Computed values

Crystal	Method	Remark	Result
P42/mnm TiO2(100) on Pbcm TlF(100)	r²SCAN+rVV10 with HSE06 band edges	-	hole barrier from TiO₂ into TlF -1.93 eV; electron barrier from TlF into TiO₂ -2.05 eV
P63mc MgTe(11-20) on Pm-3m TlCl(100)	r²SCAN+rVV10 with HSE06 band edges	-	hole barrier from MgTe into TlCl 0.562 eV; electron barrier from TlCl into MgTe 1.41 eV
amorphous Al₂O₃ with an Ir₃Hf metal gate	r2SCAN meta-GGA	a learned potential made the glass; this method failed a lab check: effective work function on HfO₂	Φm,eff 4.60 eV
In₀.₁₈₇₅Ga₀.₈₁₂₅As₀.₆₂₅Sb₀.₃₇₅/In₀.₁₂₅Al₀.₆₂₅Ga₀.₂₅As₀.₃₇₅Sb₀.₆₂₅ interface on InP(001)	HSE06 with spin–orbit coupling	-	electron barrier from In₀.₁₈₇₅Ga₀.₈₁₂₅As₀.₆₂₅Sb₀.₃₇₅ into In₀.₁₂₅Al₀.₆₂₅Ga₀.₂₅As₀.₃₇₅Sb₀.₆₂₅ 0.693 eV; hole barrier from In₀.₁₈₇₅Ga₀.₈₁₂₅As₀.₆₂₅Sb₀.₃₇₅ into In₀.₁₂₅Al₀.₆₂₅Ga₀.₂₅As₀.₃₇₅Sb₀.₆₂₅ 0.0784 eV; calculated band gap Eg of In₀.₁₈₇₅Ga₀.₈₁₂₅As₀.₆₂₅Sb₀.₃₇₅ 0.552 eV; calculated band gap Eg of In₀.₁₂₅Al₀.₆₂₅Ga₀.₂₅As₀.₃₇₅Sb₀.₆₂₅ 1.32 eV
rhombohedral MnTiO₃(0001)/high-temperature hexagonal BaAl₂O₄(0001) interface	r²SCAN+rVV10	-	work of separation 2.36 J m⁻²; shortest interatomic distance across the interface 2.12 angstrom; interfacial dipole energy -0.138 eV
cubic Si(110) with a cubic LiBr(110) overlayer, coincidence cell 3	r²SCAN+rVV10 with HSE06 band edges	-	hole barrier from LiBr into Si -3.10 eV; electron barrier from Si into LiBr 1.91 eV
cubic Laves phase PrMg₂(100) contact on cubic SrS(100)	r²SCAN+rVV10 with HSE06 band edges	this method failed a lab check: a barrier's change between two metals on one substrate; 4f levels left out	barrier height ΦBn 0.299 eV; barrier height ΦBp 3.12 eV
Fm-3m Yb(100) on Fm-3m SrO(100)	r²SCAN+rVV10 with HSE06 band edges	this method failed a lab check: a barrier's change between two metals on one substrate	barrier height ΦBn -0.121 eV; barrier height ΦBp 4.90 eV
tetragonal Bi₂O₂Se(103) with a ReO3-type ScF₃(110) overlayer, coincidence cell 2	r²SCAN+rVV10 with HSE06 band edges	-	hole barrier from ScF₃ into Bi₂O₂Se -4.58 eV; electron barrier from Bi₂O₂Se into ScF₃ 3.27 eV
Tb on a BAs(001) substrate	r²SCAN with HSE06 band edges	this method failed a lab check: a barrier's change between two contacts on one III–V crystal; this method failed a lab check: a barrier's change between two nitrides or other such compounds on Si or Ge; 4f levels left out	barrier height ΦBn 0.917 eV; barrier height ΦBp 0.844 eV
trigonal MgBr₂(0001)/cubic KHgF₃(100) interface	r²SCAN+rVV10	-	work of separation 0.300 J m⁻²; shortest interatomic distance across the interface 3.00 angstrom; interfacial dipole energy -0.768 eV
Ni(111) on TaN-ended TaN(112̄1) (ε-TaN structure)	r²SCAN+rVV10	-	work of separation 3.38 J m⁻²; work of adhesion (lesser of the work of separation and twice the metal surface energy) 3.38 J m⁻²; equilibrium contact angle 68.3 deg; interface distance d_int 1.93 angstrom